Simulation summary

Compound & Space group & Case & Method & Remark & Result & observed \\
\hline
Pt$_{9}$Zn$_{2}$Sn intermetallic & P4/mmm, #123 & Au substituting for Pt (AuPt) (site 1 of 4), 1 out of 18 & r2SCAN meta-GGA & - & density of states within about 0.4 eV of the Fermi level 0.622 states/eV per atom & - \\
CsCl-type RhIn & Pm-3m & Na substituting for Rh, 1 in 16 & r2SCAN meta-GGA & - & lattice constant a 3.218 Å; mean distance from the doped site to its 8 nearest neighbours 2.841 Å; change in volume per atom 1.259 % & - \\
ZnPS$_{3}$ & P$\bar{1}$, #2 & freestanding sheet, 1-layer-thick film & HSE06+D3 & - & mean distance to the nearest neighbour 2.070 Å; height between the outermost atoms 4.130 Å; lattice constant a 5.973 Å; lattice constant b 6.113 Å & - \\
Mo$_{2}$V$_{2}$S$_{3}$Te$_{5}$ & P3m1, #156 & neutral vanadium antisite on the Te site (site 5 of 5), 36-atom host supercell, chemical potentials taken from the elemental phases & rVV10 & - & defect formation energy 1.73 eV & - \\
3R beta-CuCNS & R3m, #160 & Te substituting for Cu (TeCu), 1 out of 8 & PBEsol0 & doubtful: differences from other cells or methods may come from unequal k-meshes, smearings or other settings & largest spin moment on one atom 0.239 μB & - \\
CsICl$_{6}$ & R$\bar{3}$m, #166 & neutral Cs vacancy (VCs), 32-atom host supercell, chemical potentials taken from the elemental phases & vdW-DF3-opt1 & doubtful: it includes the strain energy of another functional's geometry & defect formation energy 5.92 eV & - \\
Ge3SSeTe & P1 & neutral Te vacancy (site 2 of 2), 36-atom cell & HSE06 hybrid DFT & - & computed widest gap near the Fermi level 0.576 eV; computed gap between filled and empty levels 0.576 eV & - \\
CrB-type ZrSi(1 0 0) surface & - & 9.3-Å-thick slab & HSE06 hybrid DFT & doubtful: it includes the strain energy of another functional's geometry & surface energy 2.54 J/m2 & - \\
iron silicide (Fe$_{3}$Si) & P6$_{3}$/mmc, #194 & (0001) face, 8.1-Å-thick slab & HSEsol & - & computed band gap 0.00 eV & bulk Fe3Si (Fm-3m): band gap 0 eV (metallic, no gap) \\
AuSn5Sb4 & I4/mmm & - & r²SCAN+SOC & - & density of states within about 0.2 eV of the Fermi level 0.505 states/eV per atom & - \\
M-YTaO$_{4}$(1 1 0) surface & C2/c, #15 & 9.5-Å-thick slab & HSE06 hybrid DFT & - & surface energy 1.11 J/m2 & - \\
ZrCoNiZn intermetallic & F$\bar{4}$3m, #216 & neutral Co antisite on the Ni site (CoNi), 32-atom host supercell, chemical potentials taken from the elemental phases & r2SCAN meta-GGA & doubtful: it includes the strain energy of another functional's geometry & defect formation energy -1.26 eV & - \\
CuCo2Te4 & I41/amd & - & DFT (PBEsol) & - & density of states within about 0.4 eV of the Fermi level 0.425 states/eV per atom & - \\
La$_{6}$P$_{3}$As$_{2}$Bi & P$\bar{1}$, #2 & - & HISS & - & computed gap between filled and empty levels 0.000 eV & - \\
CdBi$_{2}$ intermetallic & I4$_{1}$22, #98 & In substituting for Cd (InCd), 1 out of 8 & r²SCAN+SOC & doubtful: it includes the strain energy of another functional's geometry & substitution energy -0.03 eV & - \\
magnesium hafnium titanium oxide (MgHfTiO$_{5}$) & Cmc2$_{1}$, #36 & - & WC & doubtful: it includes the strain energy of another functional's geometry & energy of formation -3.30 eV/atom & - \\
CaScAu$_{4}$ intermetallic & - & film, in (110) orientation,, ≈10-Å-thick layer & r2SCAN meta-GGA & - & work function 3.64 eV & - \\
zinc zirconium fluoride (Zn$_{2}$ZrF$_{8}$) & C2/m, #12 & (0 0 1) face, 12.8-Å-thick slab & r2SCAN meta-GGA & - & computed band gap 5.38 eV & - \\
iron boride (Fe$_{4}$B$_{3}$) & C2/c, #15 & - & r2SCAN meta-GGA & - & computed band gap 0.00 eV & - \\
L12 Fe$_{3}$Ga & Pm$\bar{3}$m, #221 & Ag substituting for Ga (AgGa), 1 out of 8 & PET-OMat-S (machine-learned potential) & - & substitution energy 1.75 eV & - \\
magnesium zinc oxide (Mg$_{2}$ZnO$_{3}$) & P4/nmm, #129 & - & SevenNet-l3i5 (machine-learned potential) & - & energy of formation -2.23 eV/atom & - \\
Sc3Au2Cu & P4/mmm & (101) surface, 12.6 Å film & HSE06 hybrid DFT & doubtful & work function 3.43 eV & - \\
In5GaNAs5 & P1 & - & r²SCAN+SOC & - & computed gap between filled and empty levels 0.000 eV & - \\
ScRhGaAl$_{4}$ intermetallic & P4/mmm, #123 & neutral Rh vacancy (VRh), 28-atom simulation cell & r2SCAN meta-GGA & - & mean outward shift of the defect site's first shell of neighbours -0.077 Å; largest shift of a host atom 0.079 Å & - \\